First-principles data

r2SCAN+rVV10 predicts that Ag3VSe2S2 (space group Cmm2) has an electron density of states mass of 12 m_e, an effective density of conduction states at 300 K of 1e+21 per cm³, a distance to the next conduction band of 0.00 eV, a hole mass of 0.81 m_e, a hole density of states mass of 1.0 m_e and an effective density of valence states at 300 K of 2.7e+19 per cm³.
DFT (r2SCAN) predicts that PbMg3(CO3)4 (space group R32) has an electron density of states mass of 5.8 m_e, an effective density of conduction states at 300 K of 3.5e+20 per cm³, a distance to the next conduction band of 0.00 eV, a hole mass of 3.8 m_e, a hole density of states mass of 5.9 m_e and an effective density of valence states at 300 K of 3.6e+20 per cm³.
DFT (r2SCAN) gives Li4Lu2O5 (space group Cmmm) an electron density of states mass of 0.67 m_e, an effective density of conduction states at 300 K of 1.4e+19 per cm³, a distance to the next conduction band of 1.59 eV, a hole mass of 0.92 m_e, a hole density of states mass of 2.0 m_e and an effective density of valence states at 300 K of 7e+19 per cm³.
r2SCAN+rVV10 predicts that LaAg3(CN)6·3H2O (space group P63/mcm) has an electron density of states mass of 0.94 m_e, an effective density of conduction states at 300 K of 2.3e+19 per cm³, a distance to the next conduction band of 0.00 eV, a hole mass of 2.0 m_e, a hole density of states mass of 3.2 m_e and an effective density of valence states at 300 K of 1.4e+20 per cm³.
r2SCAN+rVV10 gives ordered Rb1.5Na0.5CeSe3 (space group C2/m) an electron density of states mass of 27 m_e, an effective density of conduction states at 300 K of 3.5e+21 per cm³, a distance to the next conduction band of 0.00 eV, a hole mass of 3.0 m_e, a hole density of states mass of 8.9 m_e and an effective density of valence states at 300 K of 6.7e+20 per cm³.
r2SCAN+U+rVV10 predicts that Rb2MnPdBr6 (space group Fm-3m) has an electron density of states mass of 0.53 m_e, an effective density of conduction states at 300 K of 9.8e+18 per cm³, a distance to the next conduction band of its spin of 1.66 eV, a distance to the conduction bottom of the other spin of 3.21 eV, a hole mass of 1.4 m_e and a hole density of states mass of 5.1 m_e.
DFT (r2SCAN) gives AgPuMo2O8 (space group I-4) an electron density of states mass of 6.0 m_e, an effective density of conduction states at 300 K of 3.7e+20 per cm³, a distance to the next conduction band of its spin of 0.02 eV, a distance to the conduction bottom of the other spin of 0.13 eV, a hole mass of 36 m_e and a hole density of states mass of 17 m_e.
DFT (r2SCAN) gives Ca2YPaN4 (space group P2/m) an electron density of states mass of 0.66 m_e, an effective density of conduction states at 300 K of 1.3e+19 per cm³, a distance to the next conduction band of 0.83 eV, a hole mass of 1.1 m_e, a hole density of states mass of 1.9 m_e and an effective density of valence states at 300 K of 6.7e+19 per cm³.
DFT (r2SCAN) predicts that Ag3SbF12 (space group P-1) has an electron density of states mass of 1.5 m_e, an effective density of conduction states at 300 K of 4.8e+19 per cm³, a distance to the next conduction band of its spin of 0.81 eV, a distance to the conduction bottom of the other spin of 0.12 eV, a hole mass of 3.6 m_e and a hole density of states mass of 4.2 m_e.
DFT (r2SCAN) gives Cs4Rb2Zn2O5 (space group Cm) an electron density of states mass of 0.42 m_e, an effective density of conduction states at 300 K of 6.7e+18 per cm³, a distance to the next conduction band of 1.37 eV, a hole mass of 7.9 m_e, a hole density of states mass of 14 m_e and an effective density of valence states at 300 K of 1.3e+21 per cm³.
r2SCAN+rVV10 gives C18H20CuN4O6 (space group P-1) an electron density of states mass of 7.7 m_e, an effective density of conduction states at 300 K of 5.4e+20 per cm³, a distance to the next conduction band of its spin of 0.67 eV, a distance to the conduction bottom of the other spin of 0.69 eV, a hole mass of 12 m_e and a hole density of states mass of 5.5 m_e.
r2SCAN+U gives CaGe2VO6 (space group C2/c) an electron density of states mass of 0.47 m_e, an effective density of conduction states at 300 K of 8.1e+18 per cm³, a distance to the next conduction band of its spin of 1.58 eV, a hole density of states mass of 26 m_e, an effective density of valence states at 300 K of 3.3e+21 per cm³ and a distance to the next valence band of its spin of 0.01 eV.
r2SCAN+rVV10 gives RbPbScBr6 (space group P-31c) an electron density of states mass of 29 m_e, an effective density of conduction states at 300 K of 3.8e+21 per cm³, a distance to the next conduction band of 0.00 eV, a hole mass of 8.9 m_e, a hole density of states mass of 15 m_e and an effective density of valence states at 300 K of 1.4e+21 per cm³.
r2SCAN+rVV10 predicts that C6H18Cl3InO3S3 (space group P-1) has an electron density of states mass of 6.4 m_e, an effective density of conduction states at 300 K of 4e+20 per cm³, a distance to the next conduction band of 0.01 eV, a hole mass of 6.5 m_e, a hole density of states mass of 9.1 m_e and an effective density of valence states at 300 K of 6.9e+20 per cm³.
DFT (r2SCAN) gives Y6MnGe2S14 (space group P3) an electron density of states mass of 6.4 m_e, an effective density of conduction states at 300 K of 4.1e+20 per cm³, a distance to the next conduction band of its spin of 0.04 eV, a hole mass of 24 m_e, a hole density of states mass of 15 m_e and an effective density of valence states at 300 K of 1.5e+21 per cm³.
r2SCAN+U+rVV10 gives K2Mn3Cl8 (space group R-3m) an electron density of states mass of 4.8 m_e, an effective density of conduction states at 300 K of 2.6e+20 per cm³, a distance to the next conduction band of its spin of 0.00 eV, a distance to the conduction bottom of the other spin of 0.03 eV, a hole mass of 3.5 m_e and a hole density of states mass of 2.5 m_e.